DFT results

cesium lithium sulfate [F-43m] was studied in PBEsol, where its G_Hill equals 19.77 GPa, its isotropic Young's modulus in the Voigt–Reuss–Hill (VRH) scheme equals 51.15 GPa, its elastic modulus C11 equals 60.16 GPa, its elastic modulus C12 equals 31.95 GPa and its elastic modulus C44 equals 24.78 GPa.
Pd5Mn [Cmmm] was studied in SevenNet-l3i5 (machine-learned potential), where its G_Hill equals 58.80 GPa, its isotropic Young's modulus in the Voigt–Reuss–Hill (VRH) scheme equals 154.0 GPa, its Poisson's ratio (Hill) equals 0.310, its aggregate compressional wave velocity V_P equals 4.463 km/s, its transverse wave speed c_T in a polycrystalline solid equals 2.343 km/s and its Debye temperature Θ_D from the average sound velocity equals 315.2 K.